{"compound": "ordered Zr3In0.75Al0.25", "space_group": "P4/mmm", "method": "r2SCAN meta-GGA", "interband part of Im ε(ω) at a photon energy of 3 eV": 15, "interband part of Im ε(ω) at a photon energy of 5 eV": 5.1}
{"compound": "Y2PdPt3Ge4", "space_group": "P-4m2", "method": "r2SCAN meta-GGA", "interband part of Im ε(ω) at a photon energy of 0.5 eV": 56, "interband part of Im ε(ω) at a photon energy of 0.75 eV": 40, "interband part of Im ε(ω) at a photon energy of 1 eV": 31, "interband part of Im ε(ω) at a photon energy of 1.25 eV": 23, "interband part of Im ε(ω) at a photon energy of 1.5 eV": 18, "interband part of Im ε(ω) at a photon energy of 2 eV": 13}